When a (101)-oriented CaNb3O6 surface (space group Immm) is calculated with r²SCAN (remark: on (101), C next to Nb, H to O), the barrier to splitting adsorbed CH4 in r2SCAN is 1.61 eV, the barrier to splitting gaseous CH4 in r2SCAN is 1.47 eV, the energy of CH4's fragments side by side in r2SCAN is 1.10 eV and the transition-state energy for splitting CH4 in r2SCAN is 1.47 eV.
When the (10-10) surface of Cr3Nb9S16 (space group P-6) is calculated with r²SCAN (remark: on the CrNb side of (10−10), next to Nb), the barrier to splitting adsorbed CH4 in r2SCAN is 0.58 eV, the barrier to splitting gaseous CH4 in r2SCAN is 0.26 eV and the transition-state energy for splitting CH4 in r2SCAN is 0.26 eV.
When a (110)-oriented Ga7AlSb8 surface (space group F-43m) is calculated with r²SCAN (remark: on the Ga3AlSb4 side of (110), C next to Al, H to Al and Sb), the barrier to splitting adsorbed CH4 in r2SCAN is 1.52 eV, the barrier to splitting gaseous CH4 in r2SCAN is 1.44 eV, the energy of CH4's fragments side by side in r2SCAN is 0.49 eV and the transition-state energy for splitting CH4 in r2SCAN is 1.44 eV.
When a (010)-oriented Ag2CdSiSe3S surface (space group Cm) is calculated with r²SCAN (remark: on (010), C next to Cd, H to Se), the barrier to splitting adsorbed CH4 in r2SCAN is 1.90 eV, the barrier to splitting gaseous CH4 in r2SCAN is 1.73 eV and the transition-state energy for splitting CH4 in r2SCAN is 1.73 eV.
When a (0001)-oriented Y5Ge3 surface (space group P63/mcm) is calculated with r²SCAN (remark: on (0001), next to Y), the barrier to splitting adsorbed CH4 in r2SCAN is 0.99 eV, the barrier to splitting gaseous CH4 in r2SCAN is 0.69 eV, the energy of CH4's fragments side by side in r2SCAN is -0.85 eV and the transition-state energy for splitting CH4 in r2SCAN is 0.69 eV.
We ran r²SCAN on a (10-11)-oriented Mg4CrRhV6O16 surface (space group R-3m) (remark: on (10−11), next to Rh) and found that its barrier to splitting adsorbed CH4 in r2SCAN is 0.23 eV and its energy of CH4's fragments side by side in r2SCAN is -0.74 eV.
We ran r²SCAN on a (0001)-oriented Ni14In7WTe14 surface (space group P63/m) (remark: on the W side of (0001), next to W) and found that its barrier to splitting adsorbed CH4 in r2SCAN is 0.47 eV, its transition-state energy for splitting CH4 in r2SCAN is -0.06 eV and its energy of CH4's fragments side by side in r2SCAN is -0.94 eV.
When a (101)-oriented Y3NiSn2 surface (space group Pnma) is calculated with r²SCAN (remark: on (101), next to Y), the barrier to splitting adsorbed CH4 in r2SCAN is 0.76 eV, the barrier to splitting gaseous CH4 in r2SCAN is 0.54 eV and the transition-state energy for splitting CH4 in r2SCAN is 0.54 eV.
When a (001)-oriented Na26Li2Mg24RhBi25 surface (space group P4) is calculated with r²SCAN (remark: on the first side of (001), next to Rh), the barrier to splitting adsorbed CH4 in r2SCAN is 0.73 eV, the barrier to splitting gaseous CH4 in r2SCAN is 0.61 eV and the transition-state energy for splitting CH4 in r2SCAN is 0.61 eV.
When the (101) surface of Y3RhSn2 (space group Pnma) is calculated with r²SCAN (remark: on (101), next to Y), the barrier to splitting adsorbed CH4 in r2SCAN is 1.08 eV, the barrier to splitting gaseous CH4 in r2SCAN is 0.88 eV, the energy of CH4's fragments side by side in r2SCAN is -1.25 eV and the transition-state energy for splitting CH4 in r2SCAN is 0.88 eV.
We ran r²SCAN on the (100) surface of Sr4Ti4O11 (space group Amm2) (remark: on (100), C next to Sr, H to Sr and Ti) and found that its barrier to splitting adsorbed CH4 in r2SCAN is 1.23 eV, its barrier to splitting gaseous CH4 in r2SCAN is 1.03 eV and its transition-state energy for splitting CH4 in r2SCAN is 1.03 eV.
When a (103)-oriented Sr2Ti2Sb2OF2 surface (space group I4/mmm) is calculated with r²SCAN (remark: on the TiO side of (103), next to Ti), the barrier to splitting adsorbed CH4 in r2SCAN is 0.89 eV, the barrier to splitting gaseous CH4 in r2SCAN is 0.67 eV, the energy of CH4's fragments side by side in r2SCAN is -0.01 eV and the transition-state energy for splitting CH4 in r2SCAN is 0.67 eV.
We ran r²SCAN on the (100) surface of Zr2Nb3AlGeSi2 (space group P21) (remark: on (100), next to Nb and Zr) and found that its barrier to splitting adsorbed CH4 in r2SCAN is 0.91 eV, its barrier to splitting gaseous CH4 in r2SCAN is 0.77 eV, its energy of CH4's fragments side by side in r2SCAN is -0.35 eV and its transition-state energy for splitting CH4 in r2SCAN is 0.77 eV.
We ran r²SCAN on the (001) surface of La3Ir2Cu (space group Pnma) (remark: on (001), C next to La, H to Ir and La) and found that its barrier to splitting adsorbed CH4 in r2SCAN is 0.98 eV, its barrier to splitting gaseous CH4 in r2SCAN is 0.84 eV and its transition-state energy for splitting CH4 in r2SCAN is 0.84 eV.
When the (0001) surface of Al6C3N2 (space group R-3m) is calculated with r²SCAN (remark: on (0001), C next to Al, H to Al and C), the barrier to splitting adsorbed CH4 in r2SCAN is 1.40 eV, the barrier to splitting gaseous CH4 in r2SCAN is 1.33 eV and the transition-state energy for splitting CH4 in r2SCAN is 1.33 eV.
When a (111)-oriented TbCu4Cd surface (space group F-43m) is calculated with r²SCAN (remark: on the Tb side of (111), C next to Tb, H to Cu and Tb), the barrier to splitting adsorbed CH4 in r2SCAN is 1.05 eV, the barrier to splitting gaseous CH4 in r2SCAN is 0.84 eV and the transition-state energy for splitting CH4 in r2SCAN is 0.84 eV.